First-principles data

Ir2Au (P-3m1, trigonal), (01-12) facet by r2SCAN (remark: perhaps lowered by a distortion) → surface energy σ 1.80 J m⁻²